{"compound": "Ni2ZnO4", "space_group": "Imma", "system": "uniaxial [100] strain of -0.75%", "method": "DFT (PBE)", "average DOS within approximately ±0.4 eV of the Fermi level [states/eV per atom]": 0.557, "spin polarization around the Fermi energy [%]": -0.20, "maximum site-projected spin moment [μ_B]": 0.787, "energy difference ΔE with respect to the unstrained lattice [meV atom⁻¹]": 4.273, "uniaxial stress σ (positive in tension) [GPa]": -0.495}
{"compound": "HfZr2NbO8", "space_group": "Cm", "method": "WC", "remark": "doubtful", "average DOS within approximately ±0.4 eV of the Fermi level [states/eV per atom]": 0.287}
{"compound": "ReTe2", "space_group": "Pa-3", "method": "DFT-LDA", "remark": "doubtful", "average DOS within approximately ±0.4 eV of the Fermi level [states/eV per atom]": 1.023}
{"compound": "Mo3VS8", "space_group": "Imm2", "method": "optB88-vdW", "remark": "doubtful", "average DOS within approximately ±0.4 eV of the Fermi level [states/eV per atom]": 0.255}
{"compound": "Co4Mn3WP4", "space_group": "Pm", "system": "(100) in-plane biaxial strain of +2.25%", "method": "DFT (PBE)", "average DOS within approximately ±0.4 eV of the Fermi level [states/eV per atom]": 0.599, "spin polarization around the Fermi energy [%]": -14.07, "maximum site-projected spin moment [μ_B]": 2.995, "half-trace of the in-plane stress tensor (compression negative) [GPa]": 7.422}
{"compound": "B2 MnPd", "system": "(110) in-plane biaxial strain of +1.5%", "measured": "unstrained MnPd (CuAuI type, P4/mmm): ordered moment = 4.4 μB (for Mn, 298 K, neutron diffraction)", "method": "DFT-LDA", "average DOS within approximately ±0.4 eV of the Fermi level [states/eV per atom]": 0.621, "maximum site-projected spin moment [μ_B]": 3.788, "energy difference ΔE with respect to the unstrained lattice [meV atom⁻¹]": 4.084, "half-trace of the in-plane stress tensor (compression negative) [GPa]": 3.322}
{"compound": "Hf8C5", "space_group": "R-3m", "method": "DFT (PBE)", "remark": "doubtful: the average over energy may be far from the value at the Fermi level itself, and can even change the other way", "average DOS within approximately ±0.4 eV of the Fermi level [states/eV per atom]": 0.392}
{"compound": "TaCo2Ti", "space_group": "P4/mmm", "method": "DFT (PBEsol)", "average DOS within approximately ±0.4 eV of the Fermi level [states/eV per atom]": 1.082, "maximum site-projected spin moment [μ_B]": 0.834}
{"compound": "Ni6Co3Fe2Mn", "space_group": "Pmm2", "system": "lattice fixed to that of MnFe2Pt3Ni6", "method": "DFT (PBEsol)", "average DOS within approximately ±0.4 eV of the Fermi level [states/eV per atom]": 0.992, "spin polarization around the Fermi energy [%]": -47.70, "maximum site-projected spin moment [μ_B]": 3.289}
{"compound": "GaSbBN3", "space_group": "P3m1", "system": "lattice fixed to that of GaAlBN3", "method": "r2SCAN+rVV10", "average DOS within approximately ±0.4 eV of the Fermi level [states/eV per atom]": 0.104}
{"compound": "Si2C", "space_group": "P3m1", "system": "external pressure of 4 GPa", "method": "DFT-LDA", "average DOS within approximately ±0.4 eV of the Fermi level [states/eV per atom]": 0.149}
{"compound": "CdMnO2", "space_group": "P3m1", "system": "on the lattice of CdZnO2", "method": "DFT-LDA", "average DOS within approximately ±0.4 eV of the Fermi level [states/eV per atom]": 0.231, "spin polarization around the Fermi energy [%]": 36.05, "maximum site-projected spin moment [μ_B]": 4.451}